A (1 1 2)-oriented surface of W2CoB2 (space group Immm, #71) was studied in the study of adsorption in HSE06+D4 (starting from r²SCAN's structures), where its adsorption energy of O by HSE06+D4 equals -1.48 eV.
Within the study of adsorption in HSE06+D4 (starting from r²SCAN's structures), the (110) surface of Hf4CoBi2 (space group I4/mcm) is found to have an adsorption energy of O by HSE06+D4 of -2.99 eV.
A (10-10)-oriented surface of ScTaN2 (space group P6_3/mmc, #194) was studied in the study of adsorption in HSE06+D4 (starting from r²SCAN's structures), where its adsorption energy of O by HSE06+D4 equals -2.75 eV.
A (0001)-oriented surface of Cu3Ag4 (space group R-3m, #166) was studied in the study of adsorption in HSE06+D4 (starting from r²SCAN's structures), where its adsorption energy of O by HSE06+D4 equals 2.60 eV, its adsorption energy of OH by HSE06+D4 equals 0.72 eV and its adsorption energy of O less that of OH by HSE06+D4 equals 1.88 eV.
Within the study of adsorption in HSE06+D4 (starting from r²SCAN's structures), a (0001)-oriented surface of Hf2Al3C4 (space group P6_3/mmc, #194) is found to have an adsorption energy of O by HSE06+D4 of -1.45 eV.
Within the study of adsorption in HSE06+D4 (starting from r²SCAN+rVV10's structures), a (11-20)-oriented surface of HgGaSbTe (space group R3m, #160) is found to have an adsorption energy of O by HSE06+D4 of 0.91 eV, an adsorption energy of S by HSE06+D4 of -0.37 eV and an adsorption energy of O less that of S by HSE06+D4 of 1.28 eV.
Within the study of adsorption in HSE06+D4 (starting from r²SCAN+rVV10's structures), the (001) surface of La10S19 (space group P42/n) is found to have an adsorption energy of O by HSE06+D4 of 1.21 eV, an adsorption energy of S by HSE06+D4 of 0.00 eV and an adsorption energy of O less that of S by HSE06+D4 of 1.207 eV.
Within the study of adsorption in HSE06+D4 (starting from r²SCAN+rVV10's structures), a (0 0 1)-oriented surface of YBiS3 (space group P2_1/m, #11) is found to have an adsorption energy of O by HSE06+D4 of 1.47 eV, an adsorption energy of S by HSE06+D4 of 0.80 eV and an adsorption energy of O less that of S by HSE06+D4 of 0.67 eV.
Within the study of adsorption in HSE06+D4 (starting from r²SCAN's structures), a (1 0 1)-oriented surface of LuNiGa (space group Pnma, #62) is found to have an adsorption energy of O by HSE06+D4 of -2.00 eV, an adsorption energy of N by HSE06+D4 of -1.49 eV and an adsorption energy of N less that of O by HSE06+D4 of 0.51 eV.
Within the study of adsorption in HSE06+D4 (starting from r²SCAN+rVV10's structures), a (0 0 1)-oriented surface of defect chalcopyrite zinc indium telluride is found to have an adsorption energy of O by HSE06+D4 of 1.86 eV, an adsorption energy of S by HSE06+D4 of 0.52 eV and an adsorption energy of O less that of S by HSE06+D4 of 1.33 eV.
A (0 1 0)-oriented surface of MgHg2Te3 (space group Cc, #9) was studied in the study of adsorption in HSE06+D4 (starting from r²SCAN+rVV10's structures), where its adsorption energy of O by HSE06+D4 equals 1.42 eV, its adsorption energy of S by HSE06+D4 equals 0.38 eV and its adsorption energy of O less that of S by HSE06+D4 equals 1.038 eV.
A (1 1 1)-oriented surface of HfNi2Rh (space group P4/mmm, #123) was studied in the study of adsorption in HSE06+D4 (starting from r²SCAN's structures), where its adsorption energy of O by HSE06+D4 equals -0.91 eV, its adsorption energy of N by HSE06+D4 equals 0.11 eV and its adsorption energy of N less that of O by HSE06+D4 equals 1.02 eV.
The (120) surface of Ga3SiCN3 (space group Pmn21) was studied in the study of adsorption in HSE06+D4 (starting from r²SCAN+rVV10's structures), where its adsorption energy of O by HSE06+D4 equals 0.05 eV, its adsorption energy of S by HSE06+D4 equals -1.40 eV and its adsorption energy of O less that of S by HSE06+D4 equals 1.456 eV.
A (1 1 0)-oriented surface of chalcopyrite zinc silicon diarsenide was studied in the study of adsorption in HSE06+D4 (starting from r²SCAN+rVV10's structures), where its adsorption energy of O by HSE06+D4 equals 0.23 eV, its adsorption energy of S by HSE06+D4 equals -0.31 eV and its adsorption energy of O less that of S by HSE06+D4 equals 0.541 eV.
Within the study of adsorption in HSE06+D4 (starting from r²SCAN's structures), a (1 0 0)-oriented surface of FeB2 (iron diboride) (space group Pnma, #62) is found to have an adsorption energy of O by HSE06+D4 of -0.65 eV, an adsorption energy of S by HSE06+D4 of -2.32 eV and an adsorption energy of O less that of S by HSE06+D4 of 1.674 eV.
A (0 1 0)-oriented surface of PtGeSe (space group Pca2_1, #29) was studied in the study of adsorption in HSE06+D4 (starting from r²SCAN+rVV10's structures), where its adsorption energy of O by HSE06+D4 equals 1.83 eV, its adsorption energy of S by HSE06+D4 equals 0.52 eV and its adsorption energy of O less that of S by HSE06+D4 equals 1.312 eV.